r2SCAN meta-GGA predicts that Cs3IrH6 (Fm-3m) (remark: doubtful) has a hole eff. mass (directional harmonic avg.) of 8.723 m₀.